Computed values

## CH3Cl (Cmc21), at 3 GPa
optB88-vdW results
remark: without LO-TO splitting
highest Γ-point phonon frequency: 3083 1/cm

## PtNiCu2 (I4/mmm)
PET-OMat-S (machine-learned potential) results
remark: without LO-TO splitting
highest Γ-point phonon frequency: 236 1/cm